{"compound": "bare β-Ga₂O₃ (010) surface", "system": "surface Ga atom (bonded to 3 O, and to Cl of the adsorbate; 0.2 Å below the adsorbate-free surface's top heavy atom; one of 2 alike) beside reacted AlCl3 (split into AlCl2 (on Ga and O) and Cl (on Ga)), adsorbed at an areal density of 0.73/nm²", "method": "r2SCAN+rVV10", "remark": "the surface is metastable, as it has a lower form; other products may be lower", "d_min(Ga–O) [Å]": 1.75, "largest bonded Ga–O distance [Å]": 1.88, "bond length between surface Ga and adsorbate Cl [Å]": 2.37}